Relaxed structures from a DFT study of Ta on Hf's site next to Y on Hf's site in HfO2 (Pca21)

They can include metastable forms and reference structures, such as a clean host or a free molecule. Learned potentials proposed many of the starting structures, and made any amorphous part.

A periodic cell (Hf46O96TaY, charge -1, net moment 1 μB), relaxed in DD-r2SCAN (21.2% exact exchange):
144
Lattice="-5.2256 -10.0338 5.043 -5.2256 5.0169 -10.086 5.2256 -5.0169 -10.086" pbc="T T T"
Hf -0.175 -1.181 -17.638
O -1.393 -4.82 -16.392
O -1.394 0.2 -16.364
O -0.699 -2.157 -15.814
Hf -2.441 -6.186 -15.129
Hf 0.168 -3.856 -15.129
Hf -2.444 -1.168 -15.119
O -3.837 -5.211 -13.867
O -1.216 -4.814 -13.862
O -3.829 -0.19 -13.866
O -1.218 0.196 -13.857
O -1.909 -7.176 -13.307
O -4.531 -2.863 -13.302
O 0.694 -2.861 -13.316
O -1.922 -2.152 -13.299
O -4.492 -7.854 -13.153
Hf -2.788 -8.869 -12.586
Hf -5.402 -6.177 -12.588
Hf -0.176 -6.191 -12.603
Hf -2.786 -3.853 -12.604
Hf 2.44 -3.86 -12.613
Hf -0.169 -1.17 -12.607
Hf -2.783 1.173 -12.592
O 3.762 -4.896 -11.385
O -4.015 -10.234 -11.324
O -1.391 -9.842 -11.339
O -4.008 -5.211 -11.339
O 1.191 -5.204 -11.343
O -1.403 -4.823 -11.345
O -4.01 -0.201 -11.347
O -1.392 0.192 -11.344
O -5.928 -7.159 -10.768
O -0.694 -7.173 -10.782
O -3.307 -2.864 -10.782
O 1.932 -2.853 -10.8
O -5.922 -2.161 -10.795
O -0.691 -2.154 -10.791
O -3.299 2.128 -10.761
O -3.281 -7.904 -10.715
Hf -2.451 -11.209 -10.09
Hf -5.06 -8.86 -10.079
Hf 0.169 -8.877 -10.081
Hf -2.441 -6.185 -10.076
Hf 2.768 -6.204 -10.068
Hf -5.061 -3.847 -10.077
Hf 0.171 -3.847 -10.085
Hf -2.442 -1.17 -10.084
Hf -5.06 1.163 -10.074
O -3.834 -10.232 -8.816
O -1.218 -9.864 -8.823
O -3.833 -5.212 -8.823
O 1.368 -5.218 -8.825
O 3.928 -4.902 -8.765
O -6.445 -4.825 -8.826
O -1.221 -4.818 -8.826
O -3.829 -0.206 -8.825
O -6.448 0.178 -8.828
O -1.216 0.19 -8.829
O -1.901 -12.222 -8.321
O -4.546 -7.877 -8.251
O 0.687 -7.876 -8.271
O -7.154 -7.166 -8.257
O -1.917 -7.162 -8.251
O 3.308 -7.226 -8.264
O -4.525 -2.864 -8.267
O 0.709 -2.856 -8.274
O -7.124 -2.164 -8.284
O -1.911 -2.158 -8.271
O -4.54 2.134 -8.254
Hf -2.793 -8.852 -7.57
Hf 2.423 -8.89 -7.559
Hf -5.401 -6.175 -7.556
Hf -0.167 -6.182 -7.557
Hf 2.449 -3.861 -7.57
Hf -8.022 -3.835 -7.552
Hf -2.779 -3.849 -7.562
Hf -5.393 -1.171 -7.56
Hf -0.165 -1.166 -7.563
Hf -2.781 1.168 -7.565
Ta -0.223 -11.191 -7.545
O -4.007 -10.219 -6.305
O 1.212 -10.23 -6.299
O -1.392 -9.73 -6.299
O -9.168 -5.284 -6.346
O -3.999 -5.211 -6.306
O 1.226 -5.205 -6.304
O -6.595 -4.802 -6.305
O -1.388 -4.812 -6.306
O -4.002 -0.197 -6.305
O -1.397 0.19 -6.309
O -0.723 -12.033 -5.855
O 1.919 -2.851 -5.753
O -8.465 -2.827 -5.789
O -0.69 -2.157 -5.753
O -3.316 2.15 -5.753
O -3.317 -7.866 -5.746
O 1.915 -7.876 -5.744
O -5.929 -7.166 -5.748
O -0.678 -7.139 -5.723
O -3.3 -2.866 -5.75
O -5.886 -2.133 -5.733
Hf -2.45 -11.162 -5.063
Y 0.123 -13.855 -5.017
Hf -5.064 -8.851 -5.041
Hf 0.167 -8.864 -5.047
Hf -7.686 -6.168 -5.046
Hf -2.438 -6.181 -5.042
Hf -5.057 -3.845 -5.042
Hf 0.175 -3.844 -5.038
Hf -2.439 -1.174 -5.042
O -3.835 -10.222 -3.782
O -1.231 -9.835 -3.783
O -3.828 -5.208 -3.787
O -6.443 -4.824 -3.785
O -1.214 -4.824 -3.784
O -3.833 -0.202 -3.784
O -1.219 0.18 -3.793
O -9.035 -5.255 -3.729
O -1.878 -12.227 -3.292
O -4.528 -7.873 -3.234
O -7.135 -7.187 -3.228
O -1.921 -7.169 -3.224
O -4.528 -2.863 -3.22
O 0.7 -2.859 -3.224
O -1.912 -2.177 -3.242
Hf -2.788 -8.86 -2.518
Hf -5.402 -6.185 -2.526
Hf -0.172 -6.187 -2.519
Hf -2.782 -3.853 -2.52
Hf -0.169 -1.165 -2.508
O -4.012 -10.221 -1.266
O -1.405 -9.837 -1.257
O -4.012 -5.218 -1.266
O -1.398 -4.83 -1.261
O -3.313 -7.874 -0.712
O -5.931 -7.176 -0.729
O -3.316 -2.873 -0.708
O -0.694 -2.169 -0.695
Hf -2.456 -11.193 0.015
Hf -5.067 -8.851 0.01
Hf -2.45 -6.19 0.009
O -3.844 -10.204 1.244
O -3.849 -5.215 1.256
O -4.541 -7.845 1.802

A periodic cell (Hf46O96TaY, charge +1, net moment 1 μB), relaxed in r2SCAN:
144
Lattice="-5.2462 -10.0603 5.0588 -5.2462 5.0301 -10.1176 5.2462 -5.0301 -10.1176" pbc="T T T"
Hf -0.159 -1.192 -17.719
O -1.399 0.187 -16.469
O -1.403 -4.82 -16.439
O -0.688 -2.156 -15.884
Hf -2.44 -6.181 -15.175
Hf 0.174 -3.858 -15.177
Hf -2.454 -1.178 -15.187
O -3.776 -5.152 -13.949
O -1.193 -4.85 -13.912
O -3.836 -0.193 -13.917
O -1.224 0.192 -13.908
O -4.538 -8.043 -13.514
O -1.949 -7.195 -13.358
O -4.556 -2.858 -13.351
O 0.702 -2.865 -13.357
O -1.919 -2.162 -13.367
Hf -2.787 -8.92 -12.683
Y -5.373 -6.22 -12.651
Hf -0.173 -6.204 -12.646
Hf 2.45 -3.852 -12.648
Hf -2.785 -3.842 -12.632
Hf -0.177 -1.183 -12.631
Hf -2.795 1.182 -12.643
O -4.006 -10.276 -11.397
O -1.418 -9.859 -11.379
O 1.227 -5.235 -11.386
O -1.38 -4.819 -11.38
O 3.862 -4.808 -11.368
O -4.033 -0.171 -11.383
O -1.408 0.204 -11.377
O -3.965 -5.152 -11.316
O -3.449 -7.824 -10.918
O -0.745 -7.205 -10.838
O 1.916 -2.862 -10.843
O -3.327 -2.813 -10.829
O -0.697 -2.158 -10.816
O -5.941 -2.138 -10.803
O -3.338 2.18 -10.829
O -6.099 -7.31 -10.719
Hf -2.441 -11.248 -10.12
Hf -5.054 -8.974 -10.095
Hf 0.158 -8.882 -10.124
Hf -2.464 -6.174 -10.121
Hf 2.794 -6.208 -10.135
Hf 0.172 -3.86 -10.118
Hf -5.062 -3.833 -10.101
Hf -2.454 -1.154 -10.107
Hf -5.086 1.168 -10.117
O -3.833 -10.265 -8.853
O -1.219 -9.865 -8.861
O 1.422 -5.226 -8.864
O -1.221 -4.842 -8.852
O 4.088 -4.829 -8.912
O -3.849 -0.195 -8.852
O -6.476 0.205 -8.851
O -3.846 -5.228 -8.821
O -6.458 -4.82 -8.826
O -1.223 0.203 -8.841
O -1.908 -12.229 -8.294
O -4.545 -7.907 -8.309
O 0.696 -7.891 -8.308
O -1.93 -7.207 -8.309
O 3.322 -7.176 -8.304
O -4.545 -2.86 -8.276
O 0.676 -2.89 -8.272
O -1.927 -2.157 -8.28
O -7.179 -2.149 -8.283
O -4.55 2.143 -8.285
O -7.198 -7.155 -8.229
Hf -0.155 -11.216 -7.616
Hf -2.784 -8.893 -7.574
Hf 2.448 -8.879 -7.593
Hf -5.412 -6.212 -7.575
Hf -0.178 -6.208 -7.584
Hf -2.794 -3.857 -7.574
Hf 2.462 -3.867 -7.626
Hf -8.028 -3.833 -7.572
Hf -5.417 -1.16 -7.589
Hf -0.17 -1.175 -7.586
Hf -2.791 1.162 -7.583
O -4.034 -10.253 -6.321
O 1.22 -10.276 -6.327
O -1.393 -9.935 -6.341
O -9.332 -5.17 -6.29
O -4.034 -5.224 -6.305
O 1.215 -5.206 -6.325
O -6.667 -4.842 -6.31
O -1.412 -4.847 -6.314
O -4.027 -0.203 -6.32
O -1.402 0.184 -6.314
O -3.312 -7.909 -5.765
O 1.916 -7.882 -5.792
O -0.708 -7.207 -5.775
O 1.981 -2.819 -5.786
O -5.955 -2.171 -5.776
O -0.649 -2.178 -5.752
O -3.311 2.151 -5.761
O -0.655 -12.328 -5.741
O -5.923 -7.197 -5.748
O -8.592 -2.896 -5.734
O -3.303 -2.869 -5.748
Ta 0.188 -13.924 -5.079
Hf -7.677 -6.229 -5.056
Hf -5.076 -3.856 -5.055
Hf -2.478 -11.228 -5.04
Hf -5.077 -8.899 -5.05
Hf 0.167 -8.895 -5.048
Hf -2.462 -6.213 -5.047
Hf 0.155 -3.901 -5.04
Hf -2.451 -1.164 -5.049
O -3.866 -10.279 -3.784
O -1.294 -9.791 -3.838
O -9.086 -5.282 -3.825
O -3.844 -5.224 -3.787
O -6.461 -4.837 -3.788
O -1.215 -4.833 -3.792
O -3.83 -0.194 -3.797
O -1.214 0.189 -3.786
O -1.983 -12.273 -3.311
O 0.701 -2.862 -3.256
O -4.538 -7.901 -3.235
O -7.165 -7.199 -3.233
O -1.938 -7.165 -3.205
O -4.556 -2.865 -3.239
O -1.928 -2.16 -3.226
Hf -2.781 -8.891 -2.527
Hf -5.406 -6.209 -2.53
Hf -0.168 -6.205 -2.513
Hf -2.803 -3.86 -2.527
Hf -0.182 -1.186 -2.531
O -4.037 -5.22 -1.263
O -1.414 -4.822 -1.263
O -4.03 -10.249 -1.243
O -1.416 -9.83 -1.206
O -3.327 -7.89 -0.692
O -5.941 -7.19 -0.708
O -3.338 -2.861 -0.714
O -0.704 -2.163 -0.716
Hf -5.079 -8.875 0.011
Hf -2.459 -6.196 -0.003
Hf -2.473 -11.135 0.053
O -3.85 -10.235 1.311
O -3.853 -5.221 1.263
O -4.54 -7.888 1.827

A periodic cell (Hf46O96TaY), relaxed in r2SCAN:
144
Lattice="-5.2462 -10.0603 5.0588 -5.2462 5.0301 -10.1176 5.2462 -5.0301 -10.1176" pbc="T T T"
Hf -0.155 -1.177 -17.712
O -1.402 0.195 -16.469
O -1.404 -4.825 -16.438
O -0.691 -2.156 -15.887
Hf -2.442 -6.188 -15.173
Hf 0.172 -3.853 -15.177
Hf -2.454 -1.168 -15.189
O -3.771 -5.154 -13.945
O -1.191 -4.846 -13.913
O -3.842 -0.197 -13.915
O -1.222 0.202 -13.916
O -4.53 -8.041 -13.512
O -1.939 -7.195 -13.357
O 0.705 -2.858 -13.359
O -1.916 -2.155 -13.368
O -4.555 -2.858 -13.35
Hf -2.778 -8.919 -12.671
Y -5.369 -6.231 -12.616
Hf -0.164 -6.201 -12.647
Hf 2.453 -3.851 -12.65
Hf -2.78 -3.838 -12.633
Hf -0.171 -1.168 -12.645
Hf -2.799 1.171 -12.647
O -4.011 -10.259 -11.396
O -1.403 -9.865 -11.379
O 1.239 -5.234 -11.385
O -1.37 -4.819 -11.385
O 3.869 -4.805 -11.371
O -4.033 -0.172 -11.382
O -1.405 0.204 -11.381
O -3.946 -5.144 -11.319
O -3.371 -7.849 -10.913
O -0.71 -7.192 -10.832
O 1.922 -2.862 -10.843
O -3.329 -2.811 -10.829
O -0.695 -2.157 -10.825
O -5.939 -2.141 -10.803
O -3.332 2.174 -10.823
O -5.991 -7.222 -10.665
Hf -2.446 -11.236 -10.118
Hf -5.067 -8.896 -10.103
Hf 0.168 -8.878 -10.125
Hf -2.456 -6.183 -10.128
Hf 2.8 -6.199 -10.127
Hf 0.175 -3.857 -10.119
Hf -5.073 -3.848 -10.106
Hf -2.451 -1.157 -10.111
Hf -5.084 1.173 -10.115
O -3.827 -10.257 -8.85
O -1.209 -9.865 -8.86
O 1.426 -5.218 -8.856
O -1.219 -4.841 -8.855
O 4.099 -4.83 -8.914
O -3.849 -0.195 -8.852
O -3.843 -5.233 -8.825
O -6.462 -4.824 -8.824
O -6.472 0.203 -8.848
O -1.222 0.201 -8.842
O -1.908 -12.226 -8.29
O -4.537 -7.914 -8.277
O 0.701 -7.893 -8.304
O -1.927 -7.209 -8.308
O 3.324 -7.175 -8.299
O -4.551 -2.866 -8.278
O 0.657 -2.885 -8.284
O -7.181 -2.153 -8.283
O -1.939 -2.157 -8.286
O -4.552 2.149 -8.283
O -7.199 -7.166 -8.221
Hf -0.151 -11.222 -7.616
Hf -2.78 -8.897 -7.571
Hf 2.452 -8.876 -7.588
Hf -5.412 -6.211 -7.587
Hf -0.178 -6.208 -7.587
Hf -8.025 -3.856 -7.593
Hf -2.796 -3.86 -7.578
Hf 2.435 -3.845 -7.58
Hf -5.419 -1.167 -7.589
Hf -0.178 -1.177 -7.577
Hf -2.793 1.165 -7.584
O -4.03 -10.256 -6.318
O 1.22 -10.281 -6.325
O -1.39 -9.944 -6.338
O -9.325 -5.176 -6.296
O -4.034 -5.231 -6.308
O 1.204 -5.235 -6.32
O -6.665 -4.843 -6.31
O -1.412 -4.847 -6.319
O -4.031 -0.2 -6.321
O -1.409 0.195 -6.315
O -3.304 -7.916 -5.751
O 1.923 -7.889 -5.784
O -0.708 -7.215 -5.776
O -3.324 -2.872 -5.754
O 1.905 -2.863 -5.771
O -5.956 -2.172 -5.774
O -0.709 -2.166 -5.755
O -3.314 2.16 -5.763
O -0.652 -12.332 -5.733
O -5.919 -7.196 -5.745
O -8.587 -2.902 -5.739
Ta 0.197 -13.928 -5.076
Hf -7.672 -6.231 -5.056
Hf -5.077 -3.861 -5.057
Hf 0.165 -3.864 -5.061
Hf -2.458 -1.17 -5.056
Hf -2.473 -11.232 -5.03
Hf -5.071 -8.898 -5.05
Hf 0.17 -8.9 -5.042
Hf -2.454 -6.211 -5.044
O -3.865 -10.28 -3.786
O -1.289 -9.797 -3.835
O -9.079 -5.283 -3.827
O -3.843 -5.227 -3.788
O -6.456 -4.843 -3.785
O -1.22 -4.83 -3.791
O -3.835 -0.189 -3.793
O -1.217 0.192 -3.79
O -1.992 -12.268 -3.286
O -4.541 -7.905 -3.232
O -7.164 -7.199 -3.23
O -1.936 -7.168 -3.204
O -4.551 -2.867 -3.238
O 0.691 -2.868 -3.242
O -1.933 -2.154 -3.223
Hf -2.777 -8.901 -2.525
Hf -5.402 -6.214 -2.523
Hf -0.169 -6.199 -2.52
Hf -2.794 -3.861 -2.529
Hf -0.18 -1.18 -2.538
O -4.034 -10.254 -1.254
O -4.028 -5.218 -1.263
O -1.408 -4.822 -1.26
O -1.428 -9.825 -1.207
O -3.33 -7.884 -0.696
O -5.94 -7.193 -0.702
O -3.321 -2.863 -0.706
O -0.698 -2.159 -0.715
Hf -2.451 -11.23 0.023
Hf -5.07 -8.888 0.005
Hf -2.454 -6.2 -0.003
O -3.844 -10.257 1.293
O -3.848 -5.224 1.265
O -4.538 -7.899 1.826

A periodic cell (Hf46O96TaY, charge -1, net moment 1 μB), relaxed in r2SCAN:
144
Lattice="-5.2462 -10.0603 5.0588 -5.2462 5.0301 -10.1176 5.2462 -5.0301 -10.1176" pbc="T T T"
Hf -0.177 -1.185 -17.694
O -1.403 -4.832 -16.442
O -1.404 0.203 -16.413
O -0.7 -2.164 -15.863
Hf -2.449 -6.203 -15.178
Hf 0.169 -3.867 -15.179
Hf -2.454 -1.172 -15.168
O -3.847 -5.227 -13.91
O -1.216 -4.825 -13.903
O -3.839 -0.191 -13.907
O -1.218 0.198 -13.897
O 0.696 -2.868 -13.359
O -1.918 -7.196 -13.348
O -4.55 -2.869 -13.343
O -1.931 -2.159 -13.34
O -4.511 -7.873 -13.194
Hf 2.449 -3.872 -12.655
Hf -2.8 -8.892 -12.627
Hf -5.426 -6.193 -12.629
Hf -0.177 -6.208 -12.644
Hf -2.797 -3.863 -12.645
Hf -0.17 -1.174 -12.649
Hf -2.794 1.176 -12.633
O -4.036 -10.262 -11.358
O -1.4 -9.865 -11.371
O -4.028 -5.226 -11.373
O 1.192 -5.22 -11.377
O 3.773 -4.907 -11.418
O -1.413 -4.834 -11.378
O -4.03 -0.204 -11.381
O -1.401 0.194 -11.378
O -5.951 -7.179 -10.802
O -0.695 -7.193 -10.816
O -3.318 -2.871 -10.815
O 1.942 -2.859 -10.835
O -5.944 -2.167 -10.829
O -0.691 -2.16 -10.824
O -3.31 2.134 -10.794
O -3.294 -7.924 -10.749
Hf -2.461 -11.239 -10.125
Hf -5.08 -8.883 -10.113
Hf 0.17 -8.9 -10.114
Hf -2.45 -6.202 -10.109
Hf 2.779 -6.221 -10.101
Hf -5.08 -3.857 -10.111
Hf 0.173 -3.856 -10.118
Hf -2.451 -1.173 -10.118
Hf -5.079 1.166 -10.109
O 1.378 -5.234 -8.851
O -6.466 -4.836 -8.852
O -1.221 -4.829 -8.851
O -3.84 -0.209 -8.851
O -6.47 0.18 -8.854
O -1.216 0.192 -8.855
O -3.844 -10.262 -8.842
O -1.218 -9.889 -8.846
O -3.843 -5.228 -8.849
O 3.948 -4.914 -8.789
O -1.91 -12.256 -8.35
O -4.566 -7.897 -8.276
O 0.689 -7.897 -8.296
O -7.184 -7.185 -8.282
O -1.925 -7.183 -8.276
O 3.32 -7.247 -8.29
O -4.545 -2.871 -8.293
O 0.71 -2.862 -8.3
O -7.155 -2.171 -8.31
O -1.92 -2.165 -8.296
O -4.56 2.14 -8.28
Ta -0.227 -11.22 -7.569
Hf -2.806 -8.876 -7.595
Hf 2.432 -8.914 -7.585
Hf -5.422 -6.191 -7.582
Hf -0.168 -6.199 -7.582
Hf -2.791 -3.859 -7.589
Hf 2.458 -3.87 -7.596
Hf -8.053 -3.845 -7.577
Hf -5.415 -1.175 -7.586
Hf -0.166 -1.169 -7.589
Hf -2.793 1.17 -7.592
O -9.207 -5.301 -6.363
O 1.212 -10.261 -6.319
O -4.027 -10.246 -6.323
O -1.399 -9.745 -6.313
O -4.019 -5.226 -6.324
O 1.227 -5.22 -6.322
O -6.625 -4.813 -6.323
O -1.398 -4.822 -6.324
O -4.023 -0.2 -6.323
O -1.407 0.193 -6.327
O -0.725 -12.066 -5.878
O -3.329 -7.885 -5.763
O 1.924 -7.896 -5.763
O -5.951 -7.185 -5.766
O -3.312 -2.873 -5.768
O 1.929 -2.857 -5.771
O -8.498 -2.833 -5.807
O -0.691 -2.163 -5.771
O -5.908 -2.14 -5.752
O -3.328 2.157 -5.772
O -0.677 -7.155 -5.739
Hf -2.459 -11.189 -5.083
Hf -5.084 -8.874 -5.058
Hf 0.168 -8.887 -5.066
Hf -7.715 -6.185 -5.065
Hf -2.446 -6.197 -5.061
Hf -5.076 -3.856 -5.06
Hf 0.176 -3.854 -5.056
Hf -2.448 -1.177 -5.06
Y 0.125 -13.894 -5.034
O -3.846 -10.25 -3.792
O -1.231 -9.859 -3.792
O -3.839 -5.224 -3.797
O -6.465 -4.835 -3.795
O -1.214 -4.835 -3.794
O -3.843 -0.205 -3.794
O -1.22 0.18 -3.804
O -9.067 -5.27 -3.74
O -1.886 -12.261 -3.305
O -1.921 -2.184 -3.252
O -4.548 -7.893 -3.244
O -7.165 -7.207 -3.237
O -1.93 -7.188 -3.233
O -4.548 -2.87 -3.23
O 0.701 -2.865 -3.234
Hf -2.8 -8.883 -2.528
Hf -5.425 -6.201 -2.537
Hf -0.173 -6.204 -2.53
Hf -2.794 -3.863 -2.531
Hf -0.17 -1.168 -2.518
O -4.033 -10.25 -1.267
O -1.415 -9.861 -1.259
O -4.032 -5.233 -1.268
O -1.408 -4.84 -1.263
O -3.324 -7.894 -0.713
O -5.953 -7.194 -0.732
O -3.327 -2.88 -0.711
O -0.695 -2.175 -0.697
Hf -2.465 -11.222 0.013
Hf -5.088 -8.873 0.008
Hf -2.459 -6.205 0.006
O -3.855 -10.229 1.25
O -3.861 -5.233 1.264
O -4.566 -7.863 1.812
